Calculated properties

ωB97M-V//ωB97X-D3(BJ) run on gas-phase ligand-exchange intermediate (reactants CuCl + Al(CH3)3, products Cu(CH3) + Al(CH3)2Cl), S = 0, new bonds formed and old bonds not yet broken (remark: not checked against measurements) finished: enthalpy at 298 K relative to the separated reactants = -149.5 kJ/mol